formula	symmetry	method	remark	energy of mixing from Bi2Sb2Se3Te3 and Bi2Sb2Se3S3 in the R3m structure [meV/atom]
monoclinic Bi4Sb4Se6TeS5	Pm	PBE+D3	doubtful: it includes the strain energy of another functional's geometry	5.898